First-principles data

compound, symmetry, case, theory, result
monoclinic RhSb2Tc, P21/c, element: Sb, "a learned potential, harmonic, on a structure that the potential relaxed and DFT didn't", "frequency of the softest zone-centre optic mode with a machine-learning interatomic potential (negative when imaginary) 37 1/cm; highest zone-centre mode wavenumber from an ML force field neglecting LO/TO splitting 256 1/cm; lowest phonon frequency at cell-doubling wavevectors from a machine-learning potential (negative if imaginary) 43 1/cm; imaginary soft-mode frequency from an ML potential (most negative value, 0 if none) 0 1/cm; highest phonon frequency from a machine-learned interatomic potential 256 1/cm; first moment of the normalised phonon DOS from a machine-learned potential 154 1/cm"
trigonal Be2P2Sc, P-3m1, -, anisotropic Eliashberg theory in PBEsol, critical temperature within the anisotropic Migdal–Eliashberg formalism 0.0 K
tetragonal ScSi4Th5, P4/m, -, r2SCAN meta-GGA, E_form -0.69 eV atom⁻¹
tetragonal As2CsHTi2, P4/mmm, -, r2SCAN+rVV10, density 4.82 g/cc; energy above the convex hull of competing phases 69 meV atom⁻¹; atomisation energy per atom 3.96 eV atom⁻¹; D(EF) 0.51 per eV per atom
orthorhombic AlBe2Pd2Sc, Cmmm, -, r2SCAN meta-GGA, Allen-Dynes logarithmic average frequency ωln calculated with the r2SCAN functional 20.7 meV; intrinsic London penetration depth calculated with r²SCAN 44 nm; clean-limit coherence length (r2SCAN) 86 nm; r2SCAN superconducting gap anisotropy on the Fermi surface 85 %; r2SCAN-calculated λ × mean-squared phonon energy 469 meV²
tetragonal Au2InPb3, P-4m2, -, r2SCAN meta-GGA, cell volume per atom 27.2 Å³ per atom
rhombohedral Lu6MoO12, R-3, temperature: 300, "Boltzmann equation in PET-MAD, on a structure that the potential relaxed and DFT didn't", "direction-averaged lattice thermal conductivity at 300 K from the phonon BTE with a machine-learning interatomic potential 2.98 W/(m K); largest principal value of the lattice thermal conductivity tensor at 300 K (machine learning interatomic potential, phonon BTE) 4.00 W/(m K); lowest principal lattice thermal conductivity (LTC) at 300 K from a phonon BTE calculation with a machine learning potential (MLP) 2.47 W/(m K); max/min LTC anisotropy at 300 K (MLIP-BTE) 1.62; direction-averaged LTC in the isotopically pure limit at 300 K (MLP-based phonon BTE) 2.98 W/(m K); mean relative phonon linewidth at 300 K (BTE, machine-learning potential) 3.0 %"
Ca2Pt2Si, C2/c, "wavelength: 633, thickness: 10", "PBEsol, from the optical spectrum", free-carrier plasma energy 3.66 eV